[DFT-r2SCAN] NaCrVSe4 (Pm): ΔH_f = -0.96 eV atom⁻¹
[DFT-r2SCAN] Au6 Pd2 Zr1 (C2/m, no. 12): ΔH_f = -0.34 eV atom⁻¹
[DFT-r2SCAN] MnZr2S4 (C2/m): ΔH_f = -1.62 eV atom⁻¹
[r²SCAN+U] Cu1 Ni1 O4 Rb2 (Fdd2, no. 43): ΔH_f = -1.08 eV atom⁻¹
[DFT-r2SCAN] Ir6 Nb1 Zr1 (P4/mmm, no. 123): ΔH_f = -0.75 eV atom⁻¹
[DFT-r2SCAN] Ge4 Ir1 Rh1 (C2/c, no. 15): ΔH_f = -0.25 eV atom⁻¹
[DFT-r2SCAN] Ru5 V6 W1 (Cmmm, no. 65): ΔH_f = -0.29 eV atom⁻¹
[DFT-r2SCAN] Li3SrNbN3 (R-3): ΔH_f = -0.94 eV atom⁻¹
[DFT-r2SCAN] Cu15 Ni1 (P-6m2, no. 187): ΔH_f = 0.02 eV atom⁻¹
[DFT-r2SCAN] Ca4GaSnN2 (Amm2): ΔH_f = -0.83 eV atom⁻¹
[r²SCAN+U] Ba1 F8 Pu1 Rb2 (I-4m2, no. 119): ΔH_f = -3.73 eV atom⁻¹
[DFT-r2SCAN] H6 In1 K1 Ru1 (P312, no. 149): ΔH_f = -0.19 eV atom⁻¹
[DFT-r2SCAN] Y2Ni9Al (Cmmm): ΔH_f = -0.39 eV atom⁻¹
[DFT-r2SCAN] Ba1 Mg1 Nb1 O6 Sr1 (F-43m, no. 216): ΔH_f = -2.93 eV atom⁻¹
[DFT-r2SCAN] rock-salt palladium hydride: ΔH_f = -0.06 eV atom⁻¹
[r²SCAN+rVV10] MnSbTe2I (C2/m): ΔH_f = -0.41 eV atom⁻¹
[r²SCAN+U] Cr1 Ga1 Ni1 O4 (Imma, no. 74): ΔH_f = -2.02 eV atom⁻¹
[DFT-r2SCAN] MgIr (Pm-3m): ΔH_f = -0.29 eV atom⁻¹
[DFT-r2SCAN] Ce3 N6 Pu2 Ta1 (C2/m, no. 12): ΔH_f = -1.60 eV atom⁻¹
[DFT-r2SCAN] Bi2 Ge2 In1 Pt7 (I4/mmm, no. 139): ΔH_f = -0.36 eV atom⁻¹
[DFT-r2SCAN] O2 Pm1 Pr1 S1 (P3m1, no. 156): ΔH_f = -3.37 eV atom⁻¹
[DFT-r2SCAN] Ti3Ge (I4/mmm): ΔH_f = -0.42 eV atom⁻¹
[r²SCAN+rVV10] Ge1 Se4 Yb2 (P2₁/m, no. 11): ΔH_f = -1.34 eV atom⁻¹
[DFT-r2SCAN] B2 Fe13 La3 (P6/mmm, no. 191): ΔH_f = 0.02 eV atom⁻¹